- amorphous Si3N4 with 4.3 NH2 and 4.3 NH per nm², etch step (*N)3Si(NH2) + HCl(g) → (*N)2SiCl(NH2) + *NH (HCl breaking the Si-N back bond), initial Si site coordination: 4 N at 1.73/1.73/1.79/1.79 Å, A_cell = 1.16 nm²: ωB97M-V//r2SCAN+rVV10 (remark: not checked against measurements; a proton is already shared or passed in the adsorbed state; one patch of a glass that a learned potential made; one site of one small amorphous model; the surface is metastable, as it has a lower form) adsorption energy before reaction (negative if bound) -1.26 eV
- GaAl3P4 (space group P-43m), tungsten-on-gallium substitution (W_{Ga}), chemically ordered alloy: DD-RSH-CAM distance from the W atom to its nearest neighbour, P (charge +1) 2.37 Å, displacement of the W atom from the lattice site (charge +1) 0.01 Å, distance from the W atom to its nearest neighbour, P (charge 0) 2.39 Å, displacement of the W atom from the lattice site (charge 0) 0.07 Å, distance from the W atom to its nearest neighbour, P (charge -1) 2.43 Å, displacement of the W atom from the lattice site (charge -1) 0.01 Å
- a-InGaZnO (In:Ga:Zn = 1:3:6), O atom (bonded to 1 Ga and 3 Zn at 1.83 to 2.40 Å), pristine, quenched model 5: HSE06 on r2SCAN geometries (remark: such values missed their lab check; a learned potential made the glass) quadrupole coupling C_Q of ¹⁷O 3.35 MHz
- Fe(C6H4NS)(C5H5)(s), molecular solid crystallizing in Pnma with 4 formula units in the primitive cell: PBE0-D4//rev-vdW-DF2 (remark: the same calculation in rev-vdW-DF2 missed its lab check on differences between like compounds; melting and decomposition are ignored; this method overstates metal-organics' vapor pressures, on average over tenfold) log10 of the vapor pressure in Pa (25 °C) -0.8, log10 of the vapor pressure in Pa (75 °C) 1.6, log10 of the vapor pressure in Pa (125 °C) 3.3, log10 of the vapor pressure in Pa (175 °C) 4.7, sublimation temperature at a vapor pressure of 1 Torr 363 K